First-principles data

amorphous Si3N4 with 4.3 F and 4.3 NH per nm², surface N atom (bonded to H and 2 Si, and to Al of the adsorbate; 0.8 Å below the adsorbate-free surface's top heavy atom) beside intact adsorbed AlMe3, coverage 0.86 per nm²
functional: HSE06 ΔSCF on r2SCAN+rVV10 geometries
remark: its lab check passed, but had no case like this; one small patch, and a learned potential made the glass; the surface is metastable, as it has a lower form
N 1s core-level binding energy (CLBE, from the surface's pre-adsorption vacuum level, aligned to one measured peak): 403.54 eV
N 1s core-level shift with respect to the substrate line: 0.63 eV